Calculated properties

Ag12CuIn3 (P4/mmm) by SG4 (remark: doubtful) => electronic density of states near the Fermi level (within about 0.4 eV) 0.310 states/eV per atom
intermetallic NbNi2Al5 (I4/mmm, #139), (100) slab, 3.9 Å film by HISS => electron work function 4.49 eV
intermetallic Ba7Sr4Ca (P-3m1, #164), Y substitutional on Sr (Y_Sr) (site 1 of 2), 1 in 16 by r2SCAN meta-GGA (remark: doubtful: the moment doesn't fit the electron count, so bands are partly filled on this k-mesh) => calculated electronic gap between occupied and empty levels 0.000 eV
scandium niobium silicide ScNbSi (P4/nmm, #129) by PET-OMat-S (machine-learned potential) => mean atomic volume 18.6 Å³/atom
intermetallic Fe3RuZn12 (Amm2, #38) by PBEsol+DMFT (remark: not the ground state) => calculated E_g 0.00 eV
SrRu2GeP (I4mm, #107), Co substitutional on Ru (Co_Ru), 1 in 10 by SevenNet-l3i5 (machine-learned potential) => energy of substitution 0.21 eV
Ru5Ni3 (P3m1), (11-20) surface, 6.6 Å film by HSE06 hybrid DFT => calculated E_g 0.00 eV
intermetallic Ta3Mo (Pmma, #51), neutral Ta vacancy defect (v_Ta) (site 1 of 3), 32-atom cell by r2SCAN meta-GGA (remark: doubtful: a label or description may not fit the structure that was computed) => mean outward displacement of first-shell atoms from the defect site -0.031 Å
nickel hafnium phosphide NiHfP2 (P4/nmm, #129), neutral C in an interstitial position (C_i), 32-atom cell by DFT-LDA (remark: doubtful: the average over energy may be far from the value at the Fermi level itself, and can even change the other way) => electronic density of states near the Fermi level (within about 0.4 eV) 0.407 states/eV per atom
HSbS2 (P-1, #2), neutral antisite Sb on the S sublattice (Sb_S) (next to 1 H), 32-atom cell by DD-r²SCANH (remark: doubtful: a missing or small moment may come from starting with too little spin, or none) => net spin magnetization integrated over the cell 0.000 μ_B, largest local spin magnetic moment μ_spin 0.000 μ_B
LaRuZn (P-62m), (10-10) surface, 12.0 Å film by HSE06 hybrid DFT (remark: doubtful: it includes the strain energy of another functional's geometry) => surface energy γ 1.04 J/m²
Sc5AgSe8 (I-4m2), Lu substituting for Sc (4-fold site), 1 in 10 by r2SCAN meta-GGA => calculated largest eigenvalue gap in the neighborhood of the Fermi level 1.575 eV, calculated electronic gap between occupied and empty levels 1.575 eV
Cd2Zn4STe5 (P1, #1), Al substitutional on Zn (Al_Zn) (site 2 of 4), 1 in 8 by DFT (PBEsol) => a-axis lattice constant 4.359 Å, length of lattice vector b 7.505 Å, c-axis lattice parameter 11.46 Å, ⟨d_NN⟩ (dopant site, 4-fold coordination) 2.687 Å, per-atom volume change ΔV/V_0 1.712 %
intermetallic Cr4FeIr4 (Imm2, #44) by DFT (PBEsol) (remark: doubtful: the cell and its end members may not have kept one structure) => Fe5Ir4–Cr5Ir4 mixing energy (I4/mmm endmembers as reference) -18.26 meV per atom
strontium lanthanum cobalt hydride SrLaCoH6 (F-43m, #216) by DFT (PBEsol) => a-axis lattice constant 7.270 Å, mass per unit volume 5.038 g/cc, avg. NN distance r_NN 1.832 Å, shortest interatomic distance 1.619 Å
Ga2NP (Pmc21, #26), (110) slab, 15.2 Å film by DFT (PBEsol) => surface energy γ 0.73 J/m²
hafnium tungsten nitride HfW3N2 (P4mm, #99) by rev-vdW-DF2 => electronic density of states near the Fermi level (within about 0.4 eV) 0.316 states/eV per atom
AuAg2Sn (I-4m2), (100) surface, 4.3 Å film by HISS (remark: doubtful: it includes the strain energy of another functional's geometry) => surface energy γ 0.71 J/m²
Zr2Ge (P4/nmm) by PET-MAD-S 1.6 (machine-learned potential) (remark: without LO-TO splitting) => ω_max(Γ) 257 cm^-1
zirconium iridium platinum silicide Zr2IrPtSi2 (Pmn21, #31) by r2SCAN meta-GGA => a-axis lattice constant 3.920 Å, length of lattice vector b 6.613 Å, c-axis lattice parameter 7.484 Å, mass per unit volume 10.71 g/cc, avg. NN distance r_NN 2.557 Å, shortest interatomic distance 2.450 Å
intermetallic TaCo3 (I4/mmm, #139), Ir substitutional on Co (Ir_Co) (site 3 of 3), 1 in 24 by r2SCAN meta-GGA => electronic density of states near the Fermi level (within about 0.4 eV) 1.028 states/eV per atom
magnesium iridium germanide MgIrGe (P4/nmm, #129) by MACE-MPA-0 (machine-learned potential) => mean atomic volume 17.2 Å³/atom
AgIn2PSe2 (I-4m2, #119) by r²SCAN+SOC (remark: doubtful: the gap is so narrow that the bands may be inverted) => electron effective mass m* 0.05 m_0
TaSSe, Br substituting for S in a sheet, 1 in 12 by DFT-LDA (remark: doubtful: it includes the strain energy of another functional's geometry) => energy of substitution -0.43 eV